DFT results

Calculations on initially bare Si(100), with buckled dimers (p(2×2)), after adsorbing 1.7 Cl per nm² (1.18 nm² cell) with r2SCAN+rVV10 (remark: from a provisional projection) yield a mean Cl-Si ICOHP for added chlorine bonded to 1 Si of -7.04 eV and an avg. Cl-Si bond order from ICOBI, added Cl on 1 Si of 0.89.
Calculations on α-quartz SiO$_{2}$(0001), geminal silanol coverage 9.7 nm⁻², after Cl replacement of 9.7 nm⁻² OH (periodic surface cell, 1.44 nm² in area) with r2SCAN+rVV10 (remark: a rebuilt layer, which a real surface needn't reach; from a provisional projection) yield a mean Cl-Si ICOHP for added chlorine bonded to 1 Si of -8.17 eV and an avg. Cl-Si bond order from ICOBI, added Cl on 1 Si of 0.92.
Calculations on Si0.5Ge0.5(100), with OH on each dimer's Si and H on its Ge, on alternate sides of the row, after replacing 1.6 OH per nm² by Cl (1.23 nm² cell) with r2SCAN+rVV10 (remark: from a provisional projection; one random arrangement of the alloy) yield a mean Cl-Si ICOHP for added chlorine bonded to 1 Si of -6.87 eV and an avg. Cl-Si bond order from ICOBI, added Cl on 1 Si of 0.87.
Calculations on NH$_{2}$/NH-terminated a-Si$_{3}$N$_{4}$ after NH$_{2}$ → Cl exchange at 1.7 sites/nm² (rearranged structure) (periodic surface cell, 1.16 nm² in area) with r2SCAN+rVV10 (remark: from a provisional projection; one patch of a glass that a learned potential made) yield a mean Cl-Si ICOHP for added chlorine bonded to 1 Si of -6.75 eV and an avg. Cl-Si bond order from ICOBI, added Cl on 1 Si of 0.77.